DFT results

low-quartz SiO2 (0001) surface capped with F at 9.7 atoms per nm², etch step (*O)2SiF2 + HF(g) → (*O)SiF3 + *OH (HF breaking the Si-O back bond), 1.44 nm² cell
functional: r²SCAN+rVV10
ZPE(TS) − ZPE(adsorbed reactant): -0.06 eV
ΔZPE (separated reactants → TS): 0.01 eV
zero-point energy correction to the adsorption energy prior to reaction: 0.06 eV
zero-point energy correction to the reaction energy relative to the separated reactants: 0.09 eV

clean, stepped (001) surface of silicon (2×1, SB steps, rebonded edge), reaction NH3(g) → NH2* + H* (dissociative adsorption) at two neighbouring rebonded atoms at a step's foot (bare Si and bare Si), 4.73 nm² cell
functional: r²SCAN+rVV10
remark: its electronic state is in doubt; other bonds change too; the steps were kept buckled, though a level form with spins is lower in some methods
zero-point correction to E_a from the adsorbed state: -0.18 eV
ZPE(TS) − ZPE(separated reactants): -0.03 eV